Relaxed structures from a DFT study of interstitial B at the metastable form of the coincidence interface of Al-terminated θ-CuAl2(001) with N-terminated WC-type TaN(0001)

They can include metastable forms and reference structures, such as a clean host or a free molecule. Learned potentials proposed many of the starting structures, and made any amorphous part.

A slab (Al70BCu35N60Ta45), relaxed in r2SCAN with the first 48 atoms held:
211
Lattice="6.0007 6.0007 0 -12.0015 6.0007 0 0 0 35.68" pbc="T T F"
Ta 0.406 1.334 13.439
Ta 2.379 3.336 13.401
Ta -6.038 5.78 13.444
Ta -8.828 6.54 13.379
Ta -4.007 7.711 13.428
Ta -4.772 10.523 13.443
Ta -2.414 2.139 13.466
Ta -5.202 2.934 13.484
Ta -0.398 4.147 13.478
Ta -3.206 4.921 13.535
Ta 4.409 5.306 13.467
Ta 1.585 6.112 13.48
Ta -1.187 6.921 13.515
Ta -6.847 8.548 13.485
Ta -2.041 9.744 13.464
N 0.813 2.938 14.83
N -1.954 3.702 14.824
N -4.922 4.561 14.791
N -7.68 5.395 14.809
N 0.007 5.747 14.82
N -10.389 6.131 14.807
N -2.795 6.582 14.825
N -5.625 7.399 14.766
N 2.019 7.687 14.844
N -8.499 8.133 14.788
N -3.623 9.255 14.849
N -1.195 0.928 14.883
N 2.797 4.888 14.87
N -6.329 10.164 14.871
N -0.79 8.56 15.039
Al -6.528 4.344 15.823
Al -5.279 8.895 15.844
Al -0.747 2.615 15.869
Al 3.145 6.457 15.865
Al -8.827 6.557 15.943
Al -2.45 8.074 15.897
Al -5.905 11.74 15.856
Al 2.391 3.307 15.981
Cu -4.434 6.116 15.994
Al 0.831 8.003 16.276
Cu -2.296 4.646 16.617
Al 0.194 5.395 16.667
Al -6.345 6.666 17.546
Al -4.558 4.31 17.619
Cu -1.106 0.701 17.705
Cu -2.805 2.608 17.842
Cu -3.472 9.281 17.811
Cu -8.476 8.254 17.87
N -1.285 1.008 6.515
N 0.716 3.008 6.51
N -2.081 3.806 6.535
N -4.876 4.602 6.535
N 2.718 5.01 6.513
N -7.678 5.402 6.508
N -0.08 5.806 6.534
N -10.485 6.207 6.499
N -2.877 6.602 6.536
N -5.68 7.404 6.513
N 1.92 7.806 6.534
N -8.482 8.209 6.498
N -0.876 8.601 6.533
N -3.679 9.405 6.512
N -6.485 10.209 6.506
Ta 0.368 1.355 7.565
Ta -2.43 2.154 7.592
Ta -5.227 2.951 7.6
Ta 2.369 3.357 7.561
Ta -0.429 4.154 7.59
Ta -3.226 4.951 7.605
Ta 4.369 5.357 7.573
Ta -6.029 5.753 7.578
Ta 1.571 6.155 7.591
Ta -8.831 6.555 7.553
Ta -1.226 6.951 7.603
Ta -4.029 7.754 7.579
Ta -6.83 8.556 7.566
Ta -2.028 9.753 7.578
Ta -4.831 10.555 7.564
N -1.212 0.933 9.141
N 0.786 2.935 9.135
N 2.791 4.938 9.14
N -7.603 5.324 9.136
N -10.412 6.129 9.124
N -5.606 7.33 9.14
N -8.407 8.135 9.125
N -3.603 9.326 9.14
N -6.409 10.132 9.134
N -2.01 3.733 9.162
N -4.803 4.528 9.163
N -0.008 5.734 9.161
N -2.801 6.525 9.165
N 1.991 7.733 9.161
N -0.803 8.526 9.162
Ta 0.388 1.331 10.541
Ta 2.391 3.334 10.535
Ta -8.81 6.53 10.525
Ta -6.809 8.534 10.547
Ta -4.809 10.529 10.542
Ta -2.409 2.132 10.571
Ta -5.207 2.931 10.581
Ta -0.411 4.133 10.568
Ta -3.208 4.929 10.588
Ta 4.394 5.333 10.555
Ta -6.007 5.731 10.555
Ta 1.593 6.134 10.569
Ta -1.205 6.93 10.585
Ta -4.005 7.725 10.554
Ta -2.004 9.727 10.557
N -1.21 0.93 11.993
N 0.785 2.931 11.978
N -2.016 3.737 12.025
N -4.814 4.537 12.026
N 2.799 4.939 11.992
N -7.615 5.332 11.98
N -0.01 5.74 12.019
N -10.423 6.135 11.968
N -2.799 6.518 12.026
N -5.625 7.348 11.982
N 1.987 7.739 12.019
N -8.414 8.142 11.964
N -0.809 8.538 12.023
N -3.607 9.33 11.986
N -6.409 10.135 11.997
Cu 1.28 1.353 17.722
Cu 2.105 6.454 18.103
Cu -0.433 3.426 18.184
Cu -6.978 3.898 18.212
Cu -3.792 6.705 18.222
Cu -6.116 9.147 18.163
Al -8.825 5.578 18.486
Al 3.816 4.669 18.86
Al -1.72 7.683 19.231
Al -2.385 4.744 19.258
Al -5.532 11.479 19.275
Al 0.239 5.66 19.548
Al 1.673 2.99 19.65
Al -1.575 1.506 19.827
Al -4.407 2.553 19.758
Al -5.599 5.459 19.806
Al -7.347 7.461 19.897
Al -4.441 8.558 19.884
Cu -9.64 6.649 20.533
Cu -6.546 9.612 20.596
Cu -6.546 3.375 20.683
Cu -0.578 3.583 20.678
Cu 2.364 6.331 20.651
Cu -3.528 6.422 20.718
Al -7.667 5.457 21.766
Al -4.488 10.491 21.82
Al 0.375 1.481 21.887
Al -1.534 5.538 21.944
Al 4.401 5.5 21.856
Al -2.598 8.52 21.899
Al -2.686 2.518 22.002
Al -4.521 4.396 22.024
Al -5.66 7.338 21.996
Al 0.379 7.395 21.988
Al -8.718 8.58 21.99
Al 1.421 4.453 22.073
Cu -6.601 9.445 22.995
Cu -6.596 3.516 23.128
Cu -0.592 3.506 23.126
Cu -9.632 6.469 23.147
Cu -3.603 6.483 23.142
Cu 2.374 6.418 23.221
Al -5.763 11.479 23.973
Al -8.616 4.44 24.147
Al -1.573 1.52 24.165
Al -2.623 4.462 24.233
Al -7.571 7.426 24.163
Al -1.59 7.471 24.189
Al -4.655 8.537 24.222
Al -4.626 2.513 24.293
Al 1.442 2.475 24.388
Al 3.55 4.367 24.376
Al -5.619 5.519 24.4
Al 0.306 5.456 24.437
Cu -6.627 3.459 25.631
Cu -3.58 6.557 25.639
Cu -0.528 3.331 25.697
Al 2.523 6.439 25.793
Al -9.946 6.071 25.864
Cu -0.492 0.468 26.039
Cu -2.947 2.862 26.038
Cu -6.006 7.415 26.168
Al -3.066 9.016 26.342
Al -5.823 9.945 26.449
Al -8.398 8.485 26.476
Cu -1.261 7.226 26.598
Al -4.76 4.588 26.939
Al -2.05 4.981 26.935
Cu 0.552 5.299 26.925
Al -7.5 5.499 26.87
Cu 3.903 4.888 27.048
Cu 1.137 2.028 27.061
Cu 1.001 8.001 27.101
Al -4.207 7.208 28.065
Al -1.006 9.148 28.301
Al -0.941 0.816 28.444
Al -0.389 3.429 28.443
Al -9.388 6.694 28.509
Al -3.077 2.832 28.587
Al 2.294 6.287 28.555
Al -3.95 10.052 28.585
Al 2.412 3.563 28.66
Al -6.86 7.642 28.702
Al -0.694 6.366 28.96
Al -6.723 10.275 29.09
B 0.858 4.923 29.23
Al -5.83 5.311 29.381
Al -3.168 5.249 29.551

A slab (Al70Cu35N60Ta45), relaxed in r2SCAN with the first 48 atoms held:
210
Lattice="6.0007 6.0007 0 -12.0015 6.0007 0 0 0 35.68" pbc="T T F"
Ta 0.406 1.334 13.439
Ta 2.379 3.336 13.401
Ta -6.038 5.78 13.444
Ta -8.828 6.54 13.379
Ta -4.007 7.711 13.428
Ta -4.772 10.523 13.443
Ta -2.414 2.139 13.466
Ta -5.202 2.934 13.484
Ta -0.398 4.147 13.478
Ta -3.206 4.921 13.535
Ta 4.409 5.306 13.467
Ta 1.585 6.112 13.48
Ta -1.187 6.921 13.515
Ta -6.847 8.548 13.485
Ta -2.041 9.744 13.464
N 0.813 2.938 14.83
N -1.954 3.702 14.824
N -4.922 4.561 14.791
N -7.68 5.395 14.809
N 0.007 5.747 14.82
N -10.389 6.131 14.807
N -2.795 6.582 14.825
N -5.625 7.399 14.766
N 2.019 7.687 14.844
N -8.499 8.133 14.788
N -3.623 9.255 14.849
N -1.195 0.928 14.883
N 2.797 4.888 14.87
N -6.329 10.164 14.871
N -0.79 8.56 15.039
Al -6.528 4.344 15.823
Al -5.279 8.895 15.844
Al -0.747 2.615 15.869
Al 3.145 6.457 15.865
Al -8.827 6.557 15.943
Al -2.45 8.074 15.897
Al -5.905 11.74 15.856
Al 2.391 3.307 15.981
Cu -4.434 6.116 15.994
Al 0.831 8.003 16.276
Cu -2.296 4.646 16.617
Al 0.194 5.395 16.667
Al -6.345 6.666 17.546
Al -4.558 4.31 17.619
Cu -1.106 0.701 17.705
Cu -2.805 2.608 17.842
Cu -3.472 9.281 17.811
Cu -8.476 8.254 17.87
N -1.285 1.008 6.515
N 0.716 3.008 6.51
N -2.082 3.806 6.535
N -4.876 4.602 6.535
N 2.718 5.01 6.514
N -7.678 5.402 6.508
N -0.08 5.806 6.534
N -10.485 6.207 6.499
N -2.877 6.602 6.536
N -5.68 7.404 6.513
N 1.92 7.806 6.534
N -8.482 8.209 6.498
N -0.877 8.601 6.533
N -3.679 9.404 6.512
N -6.485 10.209 6.506
Ta 0.368 1.355 7.565
Ta -2.43 2.154 7.592
Ta -5.227 2.951 7.6
Ta 2.369 3.357 7.561
Ta -0.429 4.154 7.59
Ta -3.226 4.951 7.605
Ta 4.369 5.357 7.573
Ta -6.029 5.753 7.578
Ta 1.571 6.155 7.591
Ta -8.831 6.555 7.553
Ta -1.227 6.951 7.603
Ta -4.029 7.754 7.579
Ta -6.831 8.556 7.566
Ta -2.028 9.753 7.578
Ta -4.832 10.555 7.564
N -1.212 0.933 9.141
N 0.786 2.935 9.135
N 2.791 4.938 9.14
N -7.603 5.324 9.136
N -10.412 6.129 9.124
N -5.606 7.33 9.14
N -8.407 8.135 9.125
N -3.603 9.326 9.14
N -6.409 10.132 9.134
N -2.01 3.733 9.162
N -4.803 4.528 9.163
N -0.008 5.734 9.162
N -2.801 6.525 9.165
N 1.991 7.733 9.161
N -0.803 8.526 9.162
Ta 0.388 1.331 10.542
Ta 2.391 3.334 10.535
Ta -8.81 6.53 10.525
Ta -6.809 8.534 10.547
Ta -4.809 10.529 10.542
Ta -2.409 2.132 10.571
Ta -5.207 2.931 10.581
Ta -0.411 4.133 10.568
Ta -3.208 4.929 10.588
Ta 4.394 5.333 10.555
Ta -6.007 5.731 10.555
Ta 1.593 6.134 10.57
Ta -1.205 6.93 10.585
Ta -4.005 7.725 10.554
Ta -2.004 9.727 10.557
N -1.21 0.93 11.993
N 0.785 2.931 11.978
N -2.016 3.737 12.025
N -4.814 4.537 12.026
N 2.799 4.939 11.992
N -7.615 5.332 11.98
N -0.01 5.74 12.019
N -10.423 6.135 11.968
N -2.799 6.518 12.026
N -5.626 7.348 11.982
N 1.987 7.739 12.019
N -8.414 8.142 11.964
N -0.809 8.538 12.023
N -3.607 9.33 11.986
N -6.409 10.135 11.997
Cu 1.282 1.348 17.72
Cu 2.102 6.456 18.102
Cu -0.431 3.427 18.177
Cu -6.973 3.898 18.217
Cu -3.802 6.714 18.23
Cu -6.111 9.14 18.173
Al -8.821 5.574 18.489
Al 3.819 4.667 18.848
Al -2.377 4.762 19.241
Al -1.722 7.685 19.233
Al -5.528 11.468 19.264
Al 1.671 3 19.636
Al 0.244 5.671 19.561
Al -1.563 1.507 19.827
Al -4.394 2.562 19.766
Al -5.596 5.458 19.811
Al -7.344 7.468 19.896
Al -4.428 8.58 19.898
Cu -9.641 6.661 20.525
Cu 2.378 6.343 20.648
Cu -6.549 9.616 20.613
Cu -6.543 3.368 20.684
Cu -0.588 3.59 20.667
Cu -3.527 6.427 20.726
Al -7.668 5.455 21.742
Al -4.499 10.517 21.83
Al 0.373 1.494 21.88
Al 4.414 5.519 21.865
Al -2.601 8.531 21.913
Al -2.679 2.517 22.009
Al -4.521 4.395 22.031
Al 1.415 4.463 22.04
Al -1.532 5.538 21.951
Al -5.665 7.351 21.999
Al 0.378 7.398 21.996
Al -8.713 8.598 21.988
Cu -6.607 9.469 23.024
Cu -6.603 3.513 23.126
Cu -0.612 3.495 23.117
Cu -9.641 6.503 23.13
Cu -3.591 6.493 23.137
Cu 2.379 6.44 23.217
Al -5.768 11.521 24.005
Al -8.601 4.499 24.128
Al -1.603 1.544 24.229
Al -7.576 7.426 24.171
Al -1.589 7.484 24.249
Al -4.623 8.594 24.184
Al -4.636 2.549 24.311
Al -2.628 4.461 24.27
Al 0.307 5.436 24.321
Al 1.406 2.514 24.379
Al 3.503 4.391 24.364
Al -5.632 5.538 24.379
Cu -6.684 3.499 25.634
Cu -3.617 6.581 25.586
Cu -0.535 3.376 25.747
Al -9.87 6.218 25.829
Al 2.406 6.434 25.791
Cu -0.332 0.624 26.076
Cu -2.975 2.841 26.111
Cu -5.898 7.54 26.163
Al -3.171 9.193 26.344
Al -8.33 8.574 26.446
Al -5.805 10.064 26.492
Al -7.411 5.646 26.735
Cu -1.513 7.396 26.722
Cu 0.296 5.546 26.775
Al -4.785 4.584 26.907
Al -2.13 5.03 26.973
Cu 3.948 5.001 26.97
Cu 1.224 2.125 27.239
Cu 0.885 8.007 27.189
Al -3.938 7.158 28.046
Al -1.074 9.337 28.322
Al -1.037 1.077 28.397
Al -0.245 3.715 28.425
Al 2.175 6.119 28.488
Al -9.221 6.602 28.507
Al -3.124 2.808 28.639
Al -6.677 7.884 28.632
Al -4.088 9.933 28.717
Al 2.781 3.418 28.797
Al -0.692 6.502 28.924
Al -6.726 10.584 29.135
Al -5.766 5.484 29.308
Al -3.01 5.203 29.633
